Calculations on the (10-10) Ni2YMgSi2 surface [P-3m1] (17.4-Å-thick slab) with DFT (LDA) yield a workfunction of 4.91 eV. With r²SCAN+D4, we obtain for the (110) CuMg4O5 surface [I4/mmm] (8.4-Å-thick slab) a workfunction of 3.46 eV. With OFR2, we obtain for the (100) AlCo2Ta2 surface [P4/mbm] (10.2-Å-thick slab) a workfunction of 4.14 eV. With DFT-PBEsol, we obtain for the (10-10) surface of Ag5Cu4 [P31m] (16.5 Å film) a workfunction of 4.37 eV. With DFT (LDA), we obtain for a 2D slab of Ta2Hf2S3Se5 [Pm] (2 layers thick) (remark: doubtful) a workfunction of 5.42 eV. Calculations on the (100) InSrP surface [Pnma] (14.8-Å-thick slab) with SCAN+rVV10 yield a workfunction of 4.09 eV. Calculations on the (001) surface of InSn2 [I4/mmm] (14.7 Å film) with DFT-r2SCAN yield a workfunction of 4.12 eV. With DFT-PBEsol, we obtain for the (001) PuSb surface [Fm-3m] (9.2-Å-thick slab) a workfunction of 4.01 eV. Calculations on the (001) Sc2SiSe surface [Cmcm] (3.7-Å-thick slab) with DFT-r2SCAN yield a workfunction of 3.30 eV. With DFT-PBEsol, we obtain for the (001) Rh2V surface [Pnma] (15.3-Å-thick slab) a workfunction of 4.46 eV. With TASK, we obtain for Sb_S (site 1 of 2) in a sheet of Zr3S5Te (1 of 20 replaced) a workfunction of 5.93 eV. Calculations on the (11-20) Al3Ag3Co surface [R3m] (7.1-Å-thick slab) with DFT-r2SCAN yield a workfunction of 4.33 eV. With DFT-PBEsol, we obtain for the (101) surface of Ir3Ge [I4/mcm] (8.8 Å film) a workfunction of 5.08 eV. With DFT-PBEsol, we obtain for the (001) Al2Os surface [I4/mmm] (8.3-Å-thick slab) a workfunction of 3.18 eV. Calculations on the (010) Al6NiFe5 surface [Cmmm] (6.0-Å-thick slab) with DFT-r2SCAN (remark: doubtful) yield a workfunction of 4.77 eV. Calculations on the (001) Co2Sc5 surface [C2/c] (6.3-Å-thick slab) with DFT-PBEsol yield a workfunction of 3.40 eV. Calculations on the (010) Zn3PtBa surface [Cmc2_1] (6.0-Å-thick slab) with HISS yield a workfunction of 2.70 eV. With DFT-r2SCAN, we obtain for the (110) ZnCoRuTa surface [F-43m] (12.7-Å-thick slab) a workfunction of 4.66 eV. With DFT-r2SCAN, we obtain for the (100) In6Rh4La surface [I-42m] (10.3-Å-thick slab) a workfunction of 4.10 eV. Calculations on the (10-11) surface of hcp Ag [P63/mmc] (8.8 Å film) with BEEF-vdW yield a workfunction of 4.55 eV. Experiment gives Ag (Fm-3m) a work function of 4.74 eV. With DFT-PBEsol, we obtain for As_Se (next to 1 Nb and 2 Ti) in a sheet of TiNb2Se6 (1 of 18 replaced) a workfunction of 5.03 eV. Calculations on the (001) surface of Ta11Ru [Immm] (13.7 Å film) with DFT-r2SCAN yield a workfunction of 4.83 eV. Calculations on the (100) surface of SrAg2GaSi [I4mm] (8.9 Å film) with rev-vdW-DF2 yield a workfunction of 3.77 eV. Calculations on the (100) Al3Ag surface [P4/nmm] (10.1-Å-thick slab) with DFT-PBEsol yield a workfunction of 4.23 eV.